DFT results

1. ordered PbSnSeTe0.5S0.5 in P4/mmm, no. 123: PBEsol0 (remark: doubtful: the k-points may have missed a band edge, or a crossing of bands) calculated lowest direct band-gap energy E_dir 0.911 eV
2. Ni3Si (trinickel silicide) in Pm-3m, no. 221, (001) biaxial strain, ε_∥ = +2%, ε_⊥ = 0: PET-OMat-S (machine-learned potential) total energy per atom referenced to zero strain 12.95 meV/atom, average in-plane stress (tensile positive) 9.110 GPa
3. ordered ScGa0.5Al0.5O3 in P-6m2, no. 187: DFT-r2SCAN calculated lowest direct band-gap energy E_dir 3.987 eV
4. Zn2CdPAs in P4mm, no. 99, cell parameters taken from PbZn2PAs: DFT-PBE average nearest-neighbor distance 2.600 Å, ⟨d⟩ from the Cd site to its 9 NNs 3.259 Å